Calculated properties

triclinic Ba2VO2F5 (space group P-1, no. 2), electrons as charge carriers | r²SCAN with spin–orbit coupling (remark: The electrons are so heavy that they may hop rather than move in bands, which the calculation assumes) | Seebeck coefficient S at T = 900 K and doping concentration 1e+18 cm⁻³ -814 μV K⁻¹ | Seebeck coefficient S at T = 900 K and doping concentration 1e+19 cm⁻³ -615 μV K⁻¹ | Seebeck coefficient S at T = 900 K and doping concentration 1e+20 cm⁻³ -416 μV K⁻¹ | Seebeck coefficient S at T = 900 K and doping concentration 1e+21 cm⁻³ -214 μV K⁻¹
orthorhombic MgP2 (space group Cmce, no. 64), electrons as charge carriers | r²SCAN with spin–orbit coupling | Seebeck coefficient S at T = 300 K and doping concentration 1e+18 cm⁻³ -294 μV K⁻¹ | Seebeck coefficient S at T = 300 K and doping concentration 1e+19 cm⁻³ -123 μV K⁻¹ | Seebeck coefficient S at T = 300 K and doping concentration 1e+20 cm⁻³ -52 μV K⁻¹